DFT results

PBEsol on HSE06 geometries run on hexagonal La2O3 [P-3m1], O monovacancy adjacent to a Si atom occupying a La lattice site (VO–SiLa), charge 0, spin 1/2, on the O site with 4 La at a mean 2.39 Å, about Cs symmetry, nucleus: La with 7 O at 2.36 to 2.77 Å, 3.99 Å from the atom with the most spin, mean of 2 alike (remark: hardly checked against measurements for such a metal; this charge is never the stable one; the orbital term is left out, and may be large; the isotropic part lacks core polarization) finished: isotropic hyperfine constant a_iso of ¹³⁹La = 7.92 MHz, lanthanum-139 axial hyperfine parameter b (with A∥ = a + 2b) = 0.24 MHz
r²SCAN on HSE06 geometries run on alpha-Al2O3 [R-3c], Y atom occupying an Al lattice site adjacent to a La atom occupying an Al lattice site (YAl–LaAl), charge +1, spin 1/2, about C1 symmetry, nucleus: La with 10 O at 2.15 to 3.01 Å, part of the defect, 4.1 Å from the atom with the most spin (remark: the isotropic part lacks core polarization) finished: isotropic hyperfine constant a_iso of ¹³⁹La = 51.8 MHz, lanthanum-139 axial hyperfine parameter b (with A∥ = a + 2b) = 66.5 MHz